Computed values

When the [Fe(NH3)4(H2O)2]2+ cation in aqueous media (octahedral, quintet) is calculated with ωB97M-V/SMD//B3LYP-D4 with no outer waters (remark: a species may have a lower form), the lowest Wiberg bond order from Fe to ammonia is 0.19, the highest Wiberg bond order from Fe to ammonia is 0.20 and the Fe–OH2 Wiberg bond index is 0.12.
When aqueous [Fe(NH3)6]²⁺ (octahedral, quintet) is calculated with ωB97M-V/SMD//B3LYP-D4 with no outer waters, the lowest Wiberg bond order from Fe to ammonia is 0.17 and the highest Wiberg bond order from Fe to ammonia is 0.18.